Simulation summary

r2SCAN+rVV10 predicts that a surface O atom (bonded to Si, and to Hf of the adsorbate; accepting an H bond from O; 0.1 Å below the adsorbate-free surface's top heavy atom) beside reacted Hf(NEt2)4 (turned into C16H41HfN4 (with H from the slab, on O)) on amorphous SiO2 with 4.1 OH per nm² (coverage 0.34 per nm²) (remark: one small patch, and a learned potential made the glass; the surface is metastable, as it has a lower form; other products may be lower) has a bond length O-Si of 1.58 Å, a bond length O-Hf (to the adsorbate) of 2.14 Å and a hydrogen-bond length from H to its acceptor (accepted from O) of 1.59 Å.